Simulation summary

AuAg₃Nb in Cm | r2SCAN+SOC | average DOS within approximately ±0.4 eV of the Fermi level 0.732 states/eV per atom | NbAu₄–NbAg₄ mixing energy (I4/m endmembers as reference) -45.40 meV atom⁻¹
ordered In₀.₅Ga₀.₅P₀.₅As₀.₅ in R3m, (0001) biaxial strain, ε = -4.5% | rev-vdW-DF2 | calculated E_gap 0.00 eV